Within r2SCAN on HSE06 geometries, nitrogen-site phosphorus paired with the nitrogen self-interstitial (P_N–N_i) in alpha-gallium nitride (charge 0, spin 1/2, about Cs symmetry, nucleus: Ga with 4 N at 1.91 to 1.96 Å, 4.7 Å from the atom with the most spin, mean of 2 alike) (remark: the isotropic part lacks core polarization; in a test radical the isotropic part was over 25% off the all-electron value) is found to have an isotropic hyperfine parameter a(⁶⁹Ga) of 28.6 MHz and an anisotropic part (A∥ − a_iso)/2 of the ⁶⁹Ga hyperfine interaction of 2.42 MHz.